First-principles data

formula, space group, theory, remark, result
CsMnTiBr₆, P312, r²SCAN+U+rVV10, the magnetic order is undecided, net moment 0.67 μB per atom
ZrVF6, P4/mmm, r²SCAN+U, -, largest atomic moment 2.22 μB; magnetisation 0.00 T; lead of parallel spins over the best other order -22.9 meV per magnetic atom